Computed values

orthorhombic Au<sub>4</sub>Si (gold silicide) (C222<sub>1</sub>)
functional: r2SCAN meta-GGA
average Bader volume of Au: 20.3 Å^3
average Bader volume of Si: 10.3 Å^3